Computed values

* D019 Ti3In: anisotropic Eliashberg theory in r2SCAN anisotropic Migdal–Eliashberg critical temperature Tc calculated with r²SCAN 0.0 K
* Ti4Tc (Cmcm): anisotropic Eliashberg theory in r2SCAN anisotropic Migdal–Eliashberg critical temperature Tc calculated with r²SCAN 4.9 K
* Ba2Al2GeSi (P-6m2): anisotropic Eliashberg theory in r2SCAN anisotropic Migdal–Eliashberg critical temperature Tc calculated with r²SCAN 8.6 K
* SrMg6Cd2 (P4/mmm): anisotropic Eliashberg theory in r2SCAN anisotropic Migdal–Eliashberg critical temperature Tc calculated with r²SCAN 0.0 K
* Sr2GaSn (Amm2): anisotropic Eliashberg theory in r2SCAN anisotropic Migdal–Eliashberg critical temperature Tc calculated with r²SCAN 0.0 K
* AcRu2In2B (P4/mmm): anisotropic Eliashberg theory in r2SCAN anisotropic Migdal–Eliashberg critical temperature Tc calculated with r²SCAN 0.0 K
* Zr4Ni3AuPb4 (P-43m): anisotropic Eliashberg theory in r2SCAN anisotropic Migdal–Eliashberg critical temperature Tc calculated with r²SCAN 0.0 K
* SrCd2Si2 (I4/mmm): anisotropic Eliashberg theory in r2SCAN anisotropic Migdal–Eliashberg critical temperature Tc calculated with r²SCAN 0.3 K